Measurements on BeB2 (phase not stated) find a formation enthalpy of -15.5 kcal/mol, or -0.224 eV/atom (298 K). beryllium diboride (BeB2) (P-3m1) was studied in DFT-r2SCAN, where its formation energy equals 0.08 eV per atom.
As2Ga12P9Sb (Cm) was studied in r²SCAN+rVV10, where its shear modulus equals 52 GPa and its Young's modulus equals 130 GPa.
Within r²SCANh, O40PoTa7V7W (Cm) is found to have a calculated band gap of 3.47 eV.
Cd5ClHS5 (Pmn21) was studied in mBJ, where its calculated excess of the least direct gap over the band gap in mBJ equals 0.00 eV.
Within DFT-r2SCAN, CoMn3O7Zn3 (P63) is found to have a shear modulus of 30 GPa and a Young's modulus of 83 GPa.
ordered CdTe0.75S0.25 (I-42m) was studied in DFT-HSE06, where its calculated band gap equals 1.50 eV.
Within r²SCAN+rVV10, the H2LiO4V(101) surface (C2) is found to have an ionization potential of 7.45 eV.
Within DFT-r2SCAN, Ba5Mo4O15 (P-3m1) is found to have a shear modulus of 68 GPa and a Young's modulus of 173 GPa.
Ge2Se3 (Cmc21) was studied in r²SCAN+rVV10, where its net magnetic moment equals 0.00 μB per atom.
CsCd2F5·2H2O (Immm) was studied in r²SCAN+rVV10, where its bulk modulus equals 63 GPa.
The (10-11) surface of BeS (R3m) was studied in DFT-r2SCAN, where its surface energy equals 0.81 J/m².
Se4Te2W3 (Cm) was studied in r²SCAN+rVV10, where its density equals 9.18 g/cm³ and its cohesive energy equals 4.98 eV/atom.
CLuSc (F-43m) was studied in DFT-r2SCAN, where its formation energy equals -0.52 eV per atom.
As measured, ZnO (P63mc) has an electron mass of 0.24 m_e (298 K). rock-salt zinc monoxide was studied in HSE06 with spin-orbit coupling where it matters, over all directions, where its mean electron effective mass equals 0.23 electron masses.
AgIn3P2Te2 (P-4m2) was studied in DFT-HSE06, where its calculated band gap equals 0.73 eV.
the Al2HgLi2S5(001) surface (C2) was studied in DFT-r2SCAN, where its surface energy equals 0.52 J/m².